orthorhombic AsC4SbSn2Zr8 (space group Imm2) by vdW-DF2 (remark: doubtful: it includes the strain energy of another functional's geometry) → excess enthalpy over a mechanical mixture of P-6m2 Zr4SnC2Sb and P-6m2 Zr4SnC2As 15.38 meV atom⁻¹